pristine Ru(0001), surface Ru atom (bonded to H and 9 Ru; level with the adsorbate-free surface's top heavy atom) beside intact adsorbed 2,2,6,6-tetramethyl-3,5-heptanedione (enol), at a coverage of 0.63/nm² | RPBE ΔSCF on r2SCAN+rVV10 geometries (remark: its lab check passed, but had no case like this) | Ru 3d5/2 core-level binding energy relative to E$_F$ (calibrated against one experimental peak) 279.63 eV | Ru 3d5/2 core-level shift with respect to the substrate line -0.37 eV